## Mn2Ag2AsS6 (C2/m, #12), in the ferromagnetic phase
DFT (r2SCAN) results
magnetic moment: 0.64 μB per atom

## Fe7Co2Al3 (Immm), Immm order with 33% unlike pairs
DFT (r2SCAN) results
remark: doubtful: it includes the strain energy of another functional's geometry
ΔEf: -0.22 eV atom⁻¹